DFT results

Formula; Symmetry; Theory; Result; expt.
ScPt2In; Fm-3m; r²SCAN; "density 13.02 g/cm³; energy above competing phases 12 meV/atom; cohesive energy 5.44 eV/atom; states at Fermi level 0.43 per eV per atom"; -
orthorhombic Ni4Sc3Ge4; Immm; r²SCAN+rVV10; "density 6.74 g/cm³; energy above competing phases -23 meV/atom; cohesive energy 5.19 eV/atom; states at Fermi level 0.45 per eV per atom"; -
Ba4Mn3O10; Cmce; r²SCAN+U; "density 6.08 g/cm³; energy above competing phases -10 meV/atom"; -
orthorhombic LiSi2N3; Cmc21; r²SCAN+rVV10; "density 3.02 g/cm³; energy above competing phases -110 meV/atom; cohesive energy 5.65 eV/atom"; -
rhombohedral InSiSe3; R-3; vdW-DF-cx; "density 5.13 g/cm³; energy above competing phases -50 meV/atom"; -
tetragonal Ag3Te2; P-421m; HSE06; "density 7.20 g/cm³; energy above competing phases 55 meV/atom"; -
tetragonal ZnLaCa2; I4/mmm; r²SCAN+rVV10; "density 3.54 g/cm³; energy above competing phases 13 meV/atom; cohesive energy 2.73 eV/atom; states at Fermi level 0.74 per eV per atom"; -
B2 RuYb; -; r²SCAN; "density 12.32 g/cm³; energy above competing phases 141 meV/atom; cohesive energy 4.20 eV/atom; states at Fermi level 1.53 per eV per atom"; -
trigonal Bi2Ge2Te5; -; vdW-DF-cx; "density 7.30 g/cm³; energy above competing phases 6 meV/atom"; density 7.17 g/cm³ (trigonal, 293 K, calculated from lattice parameters)
Sb3Te2S; P-3m1; r²SCAN+rVV10; "density 5.96 g/cm³; energy above competing phases 10 meV/atom; cohesive energy 2.90 eV/atom; states at Fermi level 0.00 per eV per atom"; -
orthorhombic Ga4Bi2O9; P21212; r²SCAN; "density 7.15 g/cm³; energy above competing phases -21 meV/atom; cohesive energy 4.61 eV/atom"; -
tetragonal AGGS; I-4; r²SCAN; "density 3.95 g/cm³; energy above competing phases 0 meV/atom; cohesive energy 3.59 eV/atom"; AgGaGeS4 (Fdd2): density 3.97 g/cm³ (X-ray density, X-ray diffraction)
tetragonal Pb4KS5; I4/m; r²SCAN+rVV10; "density 6.58 g/cm³; energy above competing phases 34 meV/atom; cohesive energy 3.60 eV/atom; states at Fermi level 0.41 per eV per atom"; -
Ti4NiBi2; I4/mcm; r²SCAN+rVV10; "density 8.27 g/cm³; energy above competing phases -52 meV/atom; cohesive energy 4.59 eV/atom; states at Fermi level 0.42 per eV per atom"; -
monoclinic NiNa4Sb2O8; P21/c; r²SCAN+U; "density 3.64 g/cm³; energy above competing phases 202 meV/atom"; -
SiTeS; P21/c; r²SCAN; "density 3.32 g/cm³; energy above competing phases 25 meV/atom; cohesive energy 3.69 eV/atom"; -